DFT results

r²SCAN predicts that L12 Ni3Sn (No. 221) has a K0 of 187 GPa.
r²SCAN+rVV10 predicts that monoclinic RbKSiS3 (No. 12) has an electron band mass of 0.91 m₀.
r²SCAN gives La8Ge5Sb (I-4) a mean La Bader volume of 25.1 Å³, a mean Ge Bader volume of 36.0 Å³ and a mean Sb Bader volume of 41.0 Å³.
r²SCAN gives cubic CsMgAsO4·6H2O (No. 216) an average partial charge on cesium by Bader partitioning of 0.92 e, an average partial charge on magnesium by Bader partitioning of 1.79 e, an average partial charge on hydrogen by Bader partitioning of 0.64 e, an average partial charge on arsenic by Bader partitioning of 2.80 e and an average partial charge on oxygen by Bader partitioning of -1.32 e.
r²SCAN + SOC predicts that tetragonal bismuth pentafluoride (No. 87) has a spin-orbit-induced spin splitting in the valence band of 0.00 meV, a linear-in-k valence-band spin-splitting parameter of 0.00 eV Å, a SOC-induced conduction-band spin splitting of 0.00 meV and a linear spin-splitting coefficient of the conduction band of 0.00 eV Å.
r²SCAN gives orthorhombic Sc2Ag3In3 (No. 47) a volume-normalised absorption cross-section of a small spherical particle in water over 400–700 nm of 22 μm²/μm³ and a volume-normalised absorption cross-section of a small spherical particle in water over 700–1350 nm of 5.7 μm²/μm³.
r²SCAN gives orthorhombic Ir4AgB3 (No. 47) a plasma frequency ωp of 5.30 eV, a root mean square (RMS) electron velocity on the Fermi surface of 6.25 ×10⁵ m/s, a ρλ of 11.7 ×10⁻¹⁶ Ω m², a minimum plasma frequency of 2.31 eV, a plasma frequency along the direction where it is highest of 6.64 eV and a resistivity–mean free path product along the best axis of 7.60 ×10⁻¹⁶ Ω m².
r²SCAN predicts that Ag7SbSe6 (R3) has an electric field gradient Vzz at Sb of -0.90 ×10²¹ V/m², an antimony electric field gradient (EFG) asymmetry parameter of 0.00, a magnitude of the Sb quadrupole coupling constant of 11.8 MHz and a highest nuclear quadrupole resonance frequency of antimony of 3.54 MHz.
r²SCAN gives cubic MgNi2Ga (No. 225) a Fermi-level DOS projected onto Ni 3d orbitals (per eV per Ni atom) of 0.73, a Fermi-level DOS projected onto Ga 4s orbitals (per eV per Ga atom) of 0.059 and a Fermi-level DOS projected onto Ga 4p orbitals (per eV per Ga atom) of 0.45.
r²SCAN shifted to the HSE06 gap gives trigonal TlInSiF6 (No. 156) an energy at which direct absorption first reaches 1 per micrometre of 5.04 eV, a calculated E_onset − Eg of 0.05 eV, an energy at which direct absorption first reaches 10 per micrometre of 5.15 eV, an α_dir(589 nm) of 0.00 per μm and a maximum theoretical PV efficiency for a 0.5-micrometer-thick absorber (direct absorption only) of 0.0 %.
r²SCAN gives orthorhombic V2Ni2Ga (No. 65) a heat of formation of -0.2 eV atom⁻¹.
r²SCAN gives Y2IrPd (P4/mmm) a width of the hyperbolic region of 0.00 eV and an interband ε2 averaged over 800–2500 nm of 23.